Relaxed structures from a DFT study of these cases:
- solid Zn(C12H28NP2Te2)2 (C12H28NP2Te2 has SMILES CC(C)P(=[Te])(N=P([Te-])(C(C)C)C(C)C)C(C)C); molecular crystal
- gaseous Zn(C12H28NP2Te2)2 (C12H28NP2Te2 has SMILES CC(C)P(=[Te])(N=P([Te-])(C(C)C)C(C)C)C(C)C)

They can include metastable forms, forms that only their symmetry keeps from distorting, and reference structures, such as a clean host or a free molecule. Many lattices were held, and may come from another functional.

The crystal (Zn(C12H28NP2Te2)2), relaxed in rev-vdW-DF2 with the lattice free:
{"group": "P2_1/c", "cell": {"a": 13.376, "b": 15.698, "c": 18.854, "beta": 110.48}, "sites": [["C", "4e", 0.007, 0.5835, 0.098], ["C", "4e", 0.0126, 0.1815, 0.0249], ["C", "4e", 0.0435, 0.6574, 0.0599], ["C", "4e", 0.0611, 0.0353, 0.8438], ["C", "4e", 0.0833, 0.6268, 0.9973], ["C", "4e", 0.0939, 0.1101, 0.0563], ["C", "4e", 0.0957, 0.6472, 0.5268], ["C", "4e", 0.1108, 0.1029, 0.808], ["C", "4e", 0.1381, 0.2007, 0.2549], ["C", "4e", 0.1513, 0.6933, 0.3103], ["C", "4e", 0.1844, 0.0633, 0.7709], ["C", "4e", 0.187, 0.5805, 0.842], ["C", "4e", 0.2217, 0.6171, 0.7789], ["C", "4e", 0.227, 0.2341, 0.3253], ["C", "4e", 0.2608, 0.5473, 0.7385], ["C", "4e", 0.2639, 0.7198, 0.361], ["C", "4e", 0.2846, 0.1609, 0.3773], ["C", "4e", 0.3039, 0.5656, 0.1742], ["C", "4e", 0.337, 0.6426, 0.3887], ["C", "4e", 0.348, 0.6356, 0.137], ["C", "4e", 0.3875, 0.6682, 0.5896], ["C", "4e", 0.4129, 0.5989, 0.0918], ["C", "4e", 0.4621, 0.1363, 0.7883], ["C", "4e", 0.4754, 0.7063, 0.6581], ["H", "4e", 0.0025, 0.2163, 0.073], ["H", "4e", 0.0057, 0.0638, 0.8686], ["H", "4e", 0.0127, 0.1057, 0.3531], ["H", "4e", 0.0166, 0.5113, 0.3004], ["H", "4e", 0.0168, 0.602, 0.9485], ["H", "4e", 0.0456, 0.1382, 0.7651], ["H", "4e", 0.0622, 0.064, 0.0873], ["H", "4e", 0.0644, 0.0525, 0.4421], ["H", "4e", 0.0708, 0.5355, 0.1174], ["H", "4e", 0.0751, 0.1691, 0.2704], ["H", "4e", 0.0895, 0.6166, 0.5777], ["H", "4e", 0.0958, 0.7475, 0.2931], ["H", "4e", 0.1017, 0.2487, 0.7134], ["H", "4e", 0.1075, 0.6928, 0.1036], ["H", "4e", 0.1103, 0.0757, 0.0107], ["H", "4e", 0.1184, 0.6478, 0.341], ["H", "4e", 0.1226, 0.6781, 0.9769], ["H", "4e", 0.1236, 0.0007, 0.8888], ["H", "4e", 0.125, 0.5987, 0.4963], ["H", "4e", 0.129, 0.5286, 0.8191], ["H", "4e", 0.1405, 0.0132, 0.7313], ["H", "4e", 0.1415, 0.5747, 0.0184], ["H", "4e", 0.1489, 0.6284, 0.8668], ["H", "4e", 0.1526, 0.6617, 0.2584], ["H", "4e", 0.1537, 0.6506, 0.7366], ["H", "4e", 0.1568, 0.6972, 0.5457], ["H", "4e", 0.1704, 0.1348, 0.0955], ["H", "4e", 0.1729, 0.1538, 0.2266], ["H", "4e", 0.1972, 0.0003, 0.2146], ["H", "4e", 0.2125, 0.1096, 0.7383], ["H", "4e", 0.2298, 0.1252, 0.3985], ["H", "4e", 0.2542, 0.5214, 0.1306], ["H", "4e", 0.2543, 0.0332, 0.8135], ["H", "4e", 0.2554, 0.5922, 0.2054], ["H", "4e", 0.2556, 0.5534, 0.888], ["H", "4e", 0.2599, 0.7447, 0.9107], ["H", "4e", 0.2807, 0.6736, 0.0991], ["H", "4e", 0.2836, 0.573, 0.692], ["H", "4e", 0.2855, 0.2303, 0.8073], ["H", "4e", 0.3015, 0.5976, 0.4182], ["H", "4e", 0.3171, 0.1169, 0.3452], ["H", "4e", 0.3273, 0.635, 0.607], ["H", "4e", 0.3307, 0.514, 0.7781], ["H", "4e", 0.347, 0.7166, 0.5468], ["H", "4e", 0.3491, 0.6088, 0.3412], ["H", "4e", 0.3514, 0.184, 0.4267], ["H", "4e", 0.3636, 0.553, 0.0497], ["H", "4e", 0.3695, 0.5282, 0.214], ["H", "4e", 0.396, 0.1626, 0.7401], ["H", "4e", 0.416, 0.6614, 0.4286], ["H", "4e", 0.4237, 0.6213, 0.5623], ["H", "4e", 0.429, 0.0922, 0.8199], ["H", "4e", 0.4401, 0.6476, 0.0607], ["H", "4e", 0.4693, 0.2435, 0.8618], ["H", "4e", 0.483, 0.5636, 0.1288], ["H", "4e", 0.4861, 0.5993, 0.7347], ["N", "4e", 0.0842, 0.226, 0.9031], ["N", "4e", 0.3337, 0.7437, 0.7377], ["P", "4e", 0.0651, 0.2363, 0.4762], ["P", "4e", 0.1773, 0.1865, 0.8777], ["P", "4e", 0.3229, 0.7026, 0.8125], ["P", "4e", 0.4219, 0.7146, 0.2084], ["Te", "4e", 0.2117, 0.1605, 0.5724], ["Te", "4e", 0.3337, 0.1197, 0.9739], ["Te", "4e", 0.4269, 0.1353, 0.2023], ["Te", "4e", 0.482, 0.6401, 0.9078], ["Zn", "4e", 0.3763, 0.2373, 0.0836]]}

A free molecule (24 C, 56 H, 2 N, 4 P, 4 Te and 1 Zn atoms), relaxed in rev-vdW-DF2:
91
pbc="F F F"
H 4.083 2.217 1.758
H 2.837 1.346 0.827
H 2.354 2.483 2.108
H 4.494 4.629 1.434
H 2.801 5.135 1.649
H 3.681 5.569 0.164
H 2.808 5.712 -3.35
H 2.647 3.941 -3.27
H 3.732 4.793 -2.141
H 0.367 6.169 -3.081
H -0.571 5.392 -1.779
H 0.055 4.412 -3.129
H -1.942 4.957 4.836
H -2.061 3.273 4.274
H -2.973 4.559 3.444
H 0.546 5.078 4.647
H 1.377 4.546 3.163
H 0.575 3.348 4.21
H -3.672 5.495 -0.024
H -1.916 5.765 -0.131
H -2.749 5.914 1.435
H -3.641 3.228 -1
H -2.57 1.951 -0.368
H -1.884 3.302 -1.303
H 1.386 -6.245 2.602
H -0.017 -5.367 1.94
H 1.284 -4.47 2.763
H 3.615 -4.211 1.557
H 3.905 -5.122 0.053
H 3.653 -5.99 1.583
H 2.431 -2.498 -3.54
H 1.905 -1.55 -2.124
H 0.749 -2.617 -2.957
H 2.755 -4.941 -3.417
H 1.153 -5.305 -2.73
H 2.628 -5.841 -1.889
H -3.577 -5.182 2.007
H -2.038 -5.595 1.212
H -3.56 -5.642 0.29
H -2.873 -2.948 2.781
H -2.173 -1.747 1.665
H -1.219 -3.168 2.151
H -4.519 -4.679 -3.069
H -4.201 -3.003 -2.562
H -4.664 -4.23 -1.355
H -0.789 -4.571 -3.324
H -1.913 -3.29 -3.844
H -2.299 -5.003 -4.168
H 3.759 3.18 -0.546
H 1.765 5.89 -1.036
H -0.833 5.59 2.635
H -3.219 3.466 1.472
H 1.569 -6.034 0.124
H 3.247 -3.482 -1.369
H -3.786 -3.164 0.444
H -2.5 -5.446 -1.723
N 0.332 4.085 0.569
N -0.332 -4.085 -0.569
Te 1.001 1.608 -1.868
Te -0.774 1.178 2.256
Te 1.678 -1.723 1.135
Te -1.904 -1.062 -1.523
C 3.084 2.308 1.303
C 3.535 4.776 0.912
C 2.765 4.853 -2.662
C 0.278 5.261 -2.464
C -2.021 4.322 3.94
C 0.504 4.369 3.805
C -2.714 5.341 0.497
C -2.65 3.032 -0.559
C 1.069 -5.319 2.096
C 3.336 -5.115 0.994
C 1.798 -2.518 -2.638
C 2.186 -5.022 -2.476
C -3.007 -5.094 1.068
C -2.232 -2.822 1.894
C -4.08 -4.059 -2.271
C -1.851 -4.311 -3.437
C 3.084 3.451 0.285
C 1.585 5.025 -1.702
C -0.807 4.559 3.037
C -2.492 3.841 0.73
C 1.822 -5.172 0.771
C 2.223 -3.679 -1.737
C -2.815 -3.613 0.721
C -2.6 -4.413 -2.106
P 1.417 3.615 -0.513
P -0.838 3.516 1.506
P 1.186 -3.727 -0.199
P -1.765 -3.404 -0.794
Zn 0 0 0
